According to r²SCAN+SOC, Y3Sc2SiTe5 (C2/m) (remark: doubtful: it includes the strain energy of another functional's geometry) has an enthalpy of mixing ΔH_mix from the C2/m end members Sc5SiTe5 and Y5SiTe5 of 11.90 meV/atom.